DFT results

We ran vdW-DF3-opt2 on trigonal HfMoSe2Te2 (space group P3m1) and found that its density of states within about 0.2 eV of the Fermi level is 0.348 states/eV per atom.
We ran DFT-r2SCAN on rhombohedral Li7TaO6 (space group R3) (ε_[0001] = -1.2%, uniaxial) (remark: without LO-TO splitting) and found that its top optical phonon is 761 cm⁻¹.
When AgAu2TeSe3I (space group Cm) (+3% uniaxial strain along [001], other dimensions held) is calculated with DFT-r2SCAN, the energy relative to the unstrained cell is 2.348 meV/atom and the uniaxial stress, positive in tension is 0.849 GPa.
We ran PBEsol0 on rhombohedral Ga5N3As2 (space group R3m) (biaxially strained by -1% in the (10-10) plane) and found that its volume is 14.9 Å³ per atom.
We ran DFT-r2SCAN on orthorhombic La3As2Se (space group Immm) and found that its density of states within about 0.2 eV of the Fermi level is 0.305 states/eV per atom.
When rhombohedral LaAlO3 (space group R-3c) (-3% biaxial strain in the (0001) plane) is calculated with DFT-r2SCAN, the static permittivity is 25.2. When unstrained LaAlO3 (perovskite, R-3c) is measured, the static permittivity is 23 (ceramic, at microwave frequency).
We ran PET-MAD-S 1.6 (machine-learned potential) on BaCa3Se4 (space group P4/mmm) and found that its elastic constant C44 is 24.98 GPa, its Poisson's ratio (Hill average) is 0.233, its longitudinal speed of sound in a polycrystal is 4.655 km/s, its transverse speed of sound in a polycrystal is 2.747 km/s and its elastic Debye temperature is 294.4 K.
When zinc-blende ZnSe (space group F-43m) (-1.5% uniaxial strain along [111]) is calculated with DFT-r2SCAN, the lattice constant a is 5.651 Å, the density is 5.316 g/cm³, the mean distance to the nearest neighbour is 2.437 Å, the shortest distance from Zn to its first shell of neighbours is 2.437 Å, the longest distance from Zn to its first shell of neighbours is 2.450 Å and the mean transverse strain is 0.367 %. Measurements on unstrained ZnSe (F-43m) find a density of 5.26 g/cm³ (300 K). Measurements on unstrained ZnSe (cubic, F-43m) find a = 5.67 Å.
When SrZrRh2 (space group P4/mmm) is calculated with DFT-PBEsol, the bulk modulus is 102 GPa.
When CaCdAl8O14 (space group C2) (+1.5% uniaxial strain along [010]) is calculated with vdW-DF3-opt2, the volume is 12.6 Å³ per atom.
We ran DFT-r2SCAN on hexagonal La2Cu2I (space group P-6m2) (constrained to the La2Ni2I lattice) and found that its theoretical band gap is 0.00 eV.
When Ge4SSe3 (space group R-3m) is calculated with DFT-HSE06, the energy of formation is -0.14 eV per atom.